Calculated properties

ScAgZn2 (110) (Fm-3m, cubic) (18.0 Å thick layer) was studied in vdW-DF-cx, where its work function equals 4.04 eV.
Au3Cu2 (001) (C2/m, monoclinic) (13.4 Å thick layer) was studied in vdW-DF-cx, where its work function equals 5.02 eV.
Within r2SCAN+SOC, the (110) surface of Heusler ZrNi2Ga (Fm-3m) (8.5 Å film) is found to have a work function of 3.83 eV.
The (100) surface plane of TaP (tantalum monophosphide) (I4_1md, tetragonal) (9.9 Å thick layer) was studied in r2SCAN+SOC, where its work function equals 4.80 eV.
CoIn8 (10-10) (P-62m, hexagonal) (13.5 Å thick layer) was studied in r²SCAN, where its work function equals 4.09 eV.
The (001) surface of CoPd2 (C2/m) (11.9 Å film) was studied in r²SCAN, where its work function equals 4.71 eV.
Within MS-PBEl, a film, in (110) orientation, of BaZn (ca. 11 Å thick, outermost barium exchanged for lanthanum) is found to have a work function of 2.97 eV.
Within mBEEF, the (010) surface of Y3Si (Pnma) (13.6 Å film) is found to have a work function of 3.06 eV.
Within GGA-PBEsol, the (101) surface of Ti2Ta2NbRu5 (P4/mmm) (12.0 Å film) is found to have a work function of 3.91 eV.
Within SCAN+rVV10, ScIn2N3 (10-10) (P-3m1, trigonal) (5.6 Å thick layer) is found to have a work function of 5.30 eV.
Within r²SCAN, Co8Si (110) (I4/mmm, tetragonal) (10.4 Å thick layer) is found to have a work function of 4.38 eV.
Within r²SCAN, the (100) surface of Y4SiAs2Se (I-4m2) (8.6 Å film) is found to have a work function of 3.67 eV.
Nb2Mo (001) (I4/mmm, tetragonal) (9.7 Å thick layer) was studied in LDA, where its work function equals 3.43 eV.
YPdAs2 (101) (P4/nmm, tetragonal) (11.1 Å thick layer) was studied in TM, where its work function equals 4.54 eV.
Within GGA-PBEsol, NbRh (110) (Pmma, orthorhombic) (5.1 Å thick layer) is found to have a work function of 4.19 eV.
Ti4NbGe3 (101) (I4/mcm, tetragonal) (11.3 Å thick layer) was studied in r²SCAN, where its work function equals 3.82 eV.